Simulation summary

* CdZn2O3 (#8): PBEsol lattice constant a 12.16 Å, lattice constant b 3.330 Å, lattice constant c 8.062 Å, density 6.114 g/cm³, mean distance to the nearest neighbour 2.003 Å, β of the conventional cell 104.3 °